Calculated properties

Crystal; Space group; Case; Theory; Atomic shift from the bulk-truncated position perpendicular to the vicinal plane (positive toward the vacuum) [Å]; Average relative bond-length change Δd/d_bulk [%]; Centre of gravity of the occupied d states referenced to the Fermi energy [eV]
RuAl; Pm-3m; step along [011] on the Al-ended (100) surface, unreconstructed, one layer high, from the vicinal (6 -1 1) surface with terraces 12.6 Å wide, third lowest-energy edge termination in PBEsol at midway chemical potentials, whose least coordinated atom is Al with 7 neighbours, with 1 fewer Al atom per period than the crystal and its terraces would have, mean over the Ru atoms with 13 neighbours within 3.09 Å; DFT-PBEsol; 0.07; -0.5; -2.36
NiAl (nickel monoaluminide); Pm-3m, No. 221; step along [1-11] on the (110) surface, stepped (4 3 -1) face without reconstruction, monolayer steps, 8.2 Å terrace width, 8-coordinate Ni atom counting bonds up to 2.98 Å; DFT-PBEsol; -0.23; -3.6; -1.80